Computed values

Sr2CdH6 (Fm-3m) / PET-OMAD-S (machine-learned potential) / shear modulus (Hill average): 25.02 GPa / Young's modulus (Hill average): 61.99 GPa / elastic constant C11: 69.51 GPa / elastic constant C12: 24.55 GPa / elastic constant C44: 26.87 GPa / Poisson's ratio (Hill average): 0.239
Li₃VSe₂Te₂ (Cmm2, orthorhombic) / MACE-MPA-0 (machine-learned potential) / shear modulus (Hill average): 6.12 GPa / Young's modulus (Hill average): 15.59 GPa / Poisson's ratio (Hill average): 0.273 / longitudinal speed of sound in a polycrystal: 2.547 km/s / transverse speed of sound in a polycrystal: 1.422 km/s / elastic Debye temperature: 146.6 K
NaLi₂N₉ (C2/m, monoclinic) / SevenNet-l3i5 (machine-learned potential) / shear modulus (Hill average): 9.72 GPa / Young's modulus (Hill average): 26.65 GPa / highest zone-centre vibration of the computed cell: 2231 cm⁻¹ / energy of mixing from NaN3 and LiN3 in the R-3m structure: 3.775 meV/atom / Poisson's ratio (Hill average): 0.370 / longitudinal speed of sound in a polycrystal: 5.140 km/s
Ag2SrGeCl6 (R3) / DFT-PBEsol / shear modulus (Hill average): 6.48 GPa / Young's modulus (Hill average): 18.35 GPa / elastic constant C11: 44.55 GPa / elastic constant C12: 32.44 GPa / elastic constant C13: 32.14 GPa
K₂Li₄AsSb (Pmm2, orthorhombic) / PET-MAD-S 1.6 (machine-learned potential) / shear modulus (Hill average): 14.82 GPa / Young's modulus (Hill average): 35.98 GPa / Poisson's ratio (Hill average): 0.214 / longitudinal speed of sound in a polycrystal: 4.034 km/s / transverse speed of sound in a polycrystal: 2.433 km/s / elastic Debye temperature: 273.5 K
Pd₂AlSn₃ (Pn3̄m, cubic) / DFT (r2SCAN) / shear modulus (Hill average): 27.14 GPa / Young's modulus (Hill average): 74.46 GPa / highest zone-centre vibration of the computed cell: 190.1 cm⁻¹ / Poisson's ratio (Hill average): 0.372 / longitudinal speed of sound in a polycrystal: 4.139 km/s / transverse speed of sound in a polycrystal: 1.870 km/s
CoAuIn₄ (P4/mmm, tetragonal) / PET-OMat-S (machine-learned potential) / shear modulus (Hill average): 22.01 GPa / Young's modulus (Hill average): 60.04 GPa / elastic constant C11: 100.6 GPa / elastic constant C12: 61.16 GPa / elastic constant C13: 58.04 GPa / elastic constant C33: 105.2 GPa
PdPtAu₂Cu₂In₂ (C222, orthorhombic) / PET-MAD-S 1.6 (machine-learned potential) / shear modulus (Hill average): 29.78 GPa / Young's modulus (Hill average): 82.91 GPa / highest zone-centre vibration of the computed cell: 187.1 cm⁻¹ / energy of mixing from PtAuCuIn and PdAuCuIn in the I-4m2 structure: -1.101 meV/atom / Poisson's ratio (Hill average): 0.392 / longitudinal speed of sound in a polycrystal: 3.507 km/s
SrCu₂O₄ (Pmna, orthorhombic) / PET-OMAD-S (machine-learned potential) / shear modulus (Hill average): 31.99 GPa / Young's modulus (Hill average): 83.99 GPa / Poisson's ratio (Hill average): 0.313 / longitudinal speed of sound in a polycrystal: 4.911 km/s / transverse speed of sound in a polycrystal: 2.564 km/s / elastic Debye temperature: 357.9 K
Mn₅Ga (Cmmm, orthorhombic) / MACE-MPA-0 (machine-learned potential) (remark: doubtful: it relaxed to a cell whose proportions differ from the given one's by over 8%) / shear modulus (Hill average): 74.12 GPa / Young's modulus (Hill average): 192.6 GPa / Poisson's ratio (Hill average): 0.299 / longitudinal speed of sound in a polycrystal: 5.664 km/s / transverse speed of sound in a polycrystal: 3.033 km/s / elastic Debye temperature: 442.6 K
K₄CdBi₂ (R3̄m, rhombohedral) / DFT-PBEsol / shear modulus (Hill average): 5.30 GPa / Young's modulus (Hill average): 13.86 GPa / elastic constant C11: 22.05 GPa / elastic constant C12: 6.76 GPa / elastic constant C13: 5.65 GPa
SrAg2GeS3Se (P1) / DFT-PBEsol / shear modulus (Hill average): 16.51 GPa / Young's modulus (Hill average): 44.38 GPa / Poisson's ratio (Hill average): 0.344 / longitudinal speed of sound in a polycrystal: 3.694 km/s / transverse speed of sound in a polycrystal: 1.800 km/s / elastic Debye temperature: 213.4 K